CePd2In (P63/mmc), (10-10) surface, 11.9 Å film by DFT (PBEsol) -> mean distance to the nearest neighbour 2.746 Å, distance between the film's outermost nuclei 10.14 Å, shortest distance between two atoms 2.657 Å
Ca3Zn (Pnma), (010) surface, 14.9 Å film by DFT (r2SCAN) -> mean distance to the nearest neighbour 3.066 Å, distance between the film's outermost nuclei 13.63 Å, shortest distance between two atoms 3.030 Å